First-principles data

crystal  symmetry  functional  remark  result
Li2HfF6  P-31m  r²SCAN  -  modulus of rigidity 43 GPa; Young's modulus E 106 GPa
MoSi2(110)/InSe monolayer junction  -  r2SCAN+rVV10 with HSE06 band edges  this method failed a lab check: a barrier's change between two contacts, against spectra  n-SBH 0.232 eV; p-SBH 2.18 eV
SrSn0.25Zr0.75O3–Ba0.5Ca0.5Zr0.25Hf0.75O3 heterointerface, strained to Ba0.5Ca0.5Zr0.25Hf0.75O3 (001)  -  a dielectric-dependent hybrid with spin–orbit coupling  this method failed a lab check: barrier for electrons  conduction band offset ΔE_c (positive if lower in SrSn0.25Zr0.75O3) -0.315 eV
film of cubic Cu(111) on orthorhombic SrN6(113)  -  r2SCAN+rVV10  -  shortest film–substrate distance 2.16 Å; interfacial dipole energy 1.35 eV
In0.875Al0.125P0.9375Sb0.0625–InP heterointerface, strained to InP (110)  -  HSE06 with spin–orbit coupling  -  conduction band offset ΔE_c (positive if lower in In0.875Al0.125P0.9375Sb0.0625) -0.0766 eV; valence band offset ΔE_v (positive if lower in InP) 0.170 eV; computed band gap of In0.875Al0.125P0.9375Sb0.0625 1.29 eV; computed band gap of InP 1.38 eV
orthorhombic Li2PdO2(011) grown on cubic RbMnF3(111)  -  r2SCAN+rVV10 with HSE06 band edges  -  valence band offset ΔE_v (positive if lower in RbMnF3) 0.936 eV; conduction band offset ΔE_c (positive if lower in RbMnF3) -1.30 eV
film of tetragonal Ba2ZrO4(001) on tetragonal CdSnAs2(100)  -  r2SCAN+rVV10  -  W_sep 0.397 J m-2; shortest film–substrate distance 1.89 Å; interfacial dipole energy -3.39 eV
orthorhombic RuP2(010) grown on orthorhombic Ta3N5(001)  -  r2SCAN+rVV10 with HSE06 band edges  -  valence band offset ΔE_v (positive if lower in Ta3N5) 0.950 eV; conduction band offset ΔE_c (positive if lower in Ta3N5) -0.239 eV
rhombohedral CdCl2(0001) grown on orthorhombic Ta3N5(001)  -  r2SCAN+rVV10 with HSE06 band edges  -  valence band offset ΔE_v (positive if lower in Ta3N5) -4.02 eV; conduction band offset ΔE_c (positive if lower in Ta3N5) -1.39 eV
Fm-3m CoSi2(111) on P42/mnm IrO2(110), fit 2  -  r2SCAN+rVV10  -  W_sep 3.21 J m-2; shortest film–substrate distance 1.65 Å; ΔΦ (CoSi2 relative to IrO2) -0.885 eV
film of rhombohedral Ba3As2O8(01-12) on tetragonal SnO2(100)  -  r2SCAN+rVV10  -  W_sep 1.15 J m-2; shortest film–substrate distance 2.10 Å; interfacial dipole energy -2.24 eV
rhombohedral MnTiO3(0001) grown on hexagonal BaAgP(0001)  -  r2SCAN+rVV10 with HSE06 band edges  -  valence band offset ΔE_v (positive if lower in BaAgP) -2.73 eV; conduction band offset ΔE_c (positive if lower in BaAgP) -0.105 eV